First-principles data

We ran DD-PBE0 on HSE06 geometries on substitutional Co on the Ti site (Co(Ti)) in tetragonal O3SrTi (I4/mcm) (charge -1, spin 2, about C1 symmetry, nucleus: Co with 6 O at 1.85 to 2.03 Å, part of the defect and with the most spin) (remark: transition-metal guests' couplings missed their lab check; the ground state is unsure; some of the distortion may be the host's own; the orbital term is left out, and may be large) and found that its one-third of the trace of the ⁵⁹Co hyperfine tensor is -150 MHz and its ⁵⁹Co anisotropic HFCC T (A_∥ = a_iso + 2T) is 44.7 MHz.